First-principles data

Task: estimate the r2SCAN+rVV10 result for the etch step (*O)2(*S)SiF + HF(g) + H2O(g) → (*O)(*S)SiF2 + *OH + H2O(g) (HF breaking the Si-O back bond, with H2O as the proton's relay; S in place of one of the site's O neighbours) on α-cristobalite SiO2(101) with 4.9 single Si-OH groups per nm² (1.63 nm² cell) (remark: this method missed its lab check on barriers).
Answer: intrinsic activation energy (relative to the adsorbed reactant) 1.14 eV, transition-state energy vs. reactants at infinite separation -0.17 eV and activation energy of the reverse reaction, measured from the adsorbed products 0.25 eV